When a Ga atom (bonded to 5 O; 3.78 Å from the defect) at an O vacancy holding one H (charge -1; as H on metal; the missing O was bonded to 1 In, 1 Ga and 2 Zn; nearest metals Zn at 1.9 Å, Zn at 2.0 Å, Ga at 2.2 Å, In at 2.2 Å and Ga at 3.4 Å) in amorphous In-Ga-Zn oxide (In:Ga:Zn = 1:4:1) is calculated with LAK on r2SCAN geometries (remark: such values missed their lab check; a learned potential made the glass; metals trap two of the electrons, and in HSE06 such forms are almost never as stable as charge +1; includes a lasting rearrangement of the glass), the ⁷¹Ga NMR quadrupolar coupling parameter C_Q is 12.0 MHz.

When a Ga atom (bonded to 5 O; 3.68 Å from the defect) at an O vacancy holding two H (charge 0; as two H on metals; the missing O was bonded to 2 In and 2 Ga; nearest metals Ga at 2.0 Å, Ga at 2.0 Å, In at 2.6 Å, In at 2.6 Å and Ga at 3.5 Å) in amorphous InGaO_x (In/Ga = 2/1) is calculated with HSE06 on r2SCAN geometries (remark: such values missed their lab check; a learned potential made the glass), the ⁷¹Ga NMR quadrupolar coupling parameter C_Q is 26.7 MHz.